Crystal & Space group & System & Method & Work function φ [eV] \\
\hline
tetragonal ZnPd$_6$Si(100) surface & I4/mmm & 4.0 Å film & PBEsol & 5.0 \\
Ti2CSb & R-3m & (11-20) surface, 4.8 Å film & HISS & 4.2 \\